DFT results

Si–Ge bond cleavage in SiH(GeH3)(OH)-GeH3 (SiGe cluster model) by HF2⁻ and NH4⁺ in aqueous solution, 3 more waters included explicitly, 1 mol dm⁻³ etchant with its components already associated, proceeds associatively
functional: ωB97M-V/SMD//B3LYP-D4
remark: this method missed its lab check; ωB97M-V's barriers for Ge and SiGe are far above those from measured etch rates
gas-phase electronic contribution to ΔG‡ at 25 °C: -25.2 kJ mol⁻¹
continuum solvation correction ΔΔG_solv to the free-energy barrier at 25 °C: 14.7 kJ mol⁻¹
ZPE contribution to ΔG‡ at 25 °C: 11.1 kJ mol⁻¹
thermal enthalpy contribution to the Gibbs free energy of activation at 25 °C: -2.4 kJ mol⁻¹
−TΔS‡ at 25 °C: 58.4 kJ mol⁻¹

the aqueous oxidation of the Si-Si bond of Si(OH)3-Si(OH)3 (a cluster model of silicon) by peracetic acid, 3 further explicit waters, etchant at 1 mol/L, multistep oxidation
functional: ωB97M-V/SMD//B3LYP-D4
remark: this method missed its lab check
gas-phase electronic contribution to ΔG‡ at 25 °C: -2.0 kJ mol⁻¹
continuum solvation correction ΔΔG_solv to the free-energy barrier at 25 °C: 13.3 kJ mol⁻¹
ZPE contribution to ΔG‡ at 25 °C: 11.9 kJ mol⁻¹
thermal enthalpy contribution to the Gibbs free energy of activation at 25 °C: -7.2 kJ mol⁻¹
−TΔS‡ at 25 °C: 71.3 kJ mol⁻¹

Si-O cleavage in Si(CF3)(OH)2-OSiH3, a model cluster for a low-k film or a monolayer of silane, by HF(aq) accompanied by H3O⁺, 3 more waters included explicitly, 1 mol dm⁻³ etchant with its components already associated, proceeds associatively
functional: ωB97M-V/SMD//B3LYP-D4
remark: this method missed its lab check
gas-phase electronic contribution to ΔG‡ at 25 °C: 5.2 kJ mol⁻¹
continuum solvation correction ΔΔG_solv to the free-energy barrier at 25 °C: -39.3 kJ mol⁻¹
ZPE contribution to ΔG‡ at 25 °C: 13.5 kJ mol⁻¹
thermal enthalpy contribution to the Gibbs free energy of activation at 25 °C: -2.0 kJ mol⁻¹
−TΔS‡ at 25 °C: 60.3 kJ mol⁻¹

aqueous-phase hydrolysis of the Al-P linkage by water in the AlCl2(H2O)-PH2 cluster representing AlP, +3 explicit H2O, pure H2O, hydrolysis
functional: ωB97M-V/SMD//B3LYP-D4
remark: this method missed its lab check; the metal has fewer neighbors than in many solids, so may react far more easily than its film; the metal may hold too few waters; ωB97M-V's barriers on metals are below measured ones
gas-phase electronic contribution to ΔG‡ at 25 °C: 23.8 kJ mol⁻¹
continuum solvation correction ΔΔG_solv to the free-energy barrier at 25 °C: 20.9 kJ mol⁻¹
ZPE contribution to ΔG‡ at 25 °C: -9.9 kJ mol⁻¹
thermal enthalpy contribution to the Gibbs free energy of activation at 25 °C: -2.6 kJ mol⁻¹
−TΔS‡ at 25 °C: 5.7 kJ mol⁻¹